Simulation summary

Crystal	Symmetry	Case	Functional	Remark	Result	expt.
Zr3Co2PtAl3	P-62m, No. 189	Ru atom occupying a Co lattice site (Ru_Co), 1 of 6 replaced	r2SCAN meta-GGA	-	unit-cell edge length a 7.017 Å; unit-cell edge length c 3.487 Å; average distance from the dopant site to its 9 nearest neighbors 2.734 Å; volumetric strain based on volume per atom 0.960 %	-
(010) Sc5MoN6 surface	C2/m, No. 12	4.7-Å-thick slab	r2SCAN meta-GGA	-	γ_surf 2.94 J m-2	-
(100) Hg3ZnTe4 surface	I-42m, No. 121	6.4-Å-thick slab	DFT (PBEsol)	doubtful: the cells may differ in a second way, such as a distortion that only some of them made, so their differences needn't come from the stated change	E_vac − E_CBM 4.21 eV	-
SrScAu2Zn2	C2/m, No. 12	-	r2SCAN meta-GGA	-	Debye temperature derived from elastic moduli 179.1 K	-
Ti2MnIn	P4/mmm, No. 123	Hg atom occupying an In lattice site (Hg_In), 1 of 8 replaced	HSE06 hybrid DFT	-	DOS near EF (about ±0.4 eV) 0.394 states/eV per atom	-
PbSnO3	R-3	Bi substituting for Sn, 1 in 8	DFT-LDA	doubtful: it includes the strain energy of another functional's geometry	ΔE_sub 3.29 eV	-
(11-20) CaPtGa surface	P-6m2, No. 187	10.7-Å-thick slab	HSE06 hybrid DFT	doubtful: it includes the strain energy of another functional's geometry	γ_surf 1.04 J m-2	-
Zn3Al3Ga2	R-3m, No. 166	-	HSE06 hybrid DFT	doubtful: it relaxed to a cell whose proportions differ from the given one's by over 8%	incompressibility 73 GPa	-
Rb3AuI2	I4/mmm, No. 139	-	PET-MAD-S 1.6+D3(BJ) (machine-learned potential)	without LO-TO splitting	top zone-centre optical mode 93 cm⁻¹	-
Ca6Au5Cu	C2/m	neutral Cu-on-Ca antisite (next to 6 Au and 2 Cu), 36-atom cell	r²SCAN+SOC	-	DOS near EF (about ±0.4 eV) 0.528 states/eV per atom	-
Ti3VTe6	R-3	Hf substituting for Ti (6-fold site), 1 in 12	DFT (PBEsol)	-	unit-cell edge length a 6.593 Å; unit-cell edge length c 18.82 Å; average distance from the dopant site to its 6 nearest neighbors 2.811 Å; volumetric strain based on volume per atom 1.018 %	-
Si3C4	Imm2, No. 44	-	GFN1-xTB (tight binding)	-	DOS near EF (about ±0.4 eV) 0.103 states/eV per atom	-
CaMg2PBi	P3m1, No. 156	-	PET-OMAD-S+D3(BJ) (machine-learned potential)	-	E_f -0.73 eV/atom	-
CdSiP2 chalcopyrite	-	-	HSE06 hybrid DFT	-	unit-cell edge length a 5.691 Å; unit-cell edge length c 10.48 Å; density 3.963 g cm⁻³; avg. NN distance rNN 2.331 Å; average distance between Si and its 4 nearest neighbours 2.251 Å	a = 5.678, c = 10.431 Å (chalcopyrite, 298 K), density = 4 g/cm³ (chalcopyrite)
Sc4Ge2O	I4/mmm	(100) surface, 8.3 Å film	r²SCAN+rVV10	-	γ_surf 1.45 J m-2	-
RhIn2	-	(10-10) film, about 13 Å thick	DFT (PBEsol)	-	unit-cell edge length a 3.580 Å; unit cell dimension b 7.379 Å; avg. NN distance rNN 2.709 Å; vertical distance between the top and bottom atoms 11.29 Å	-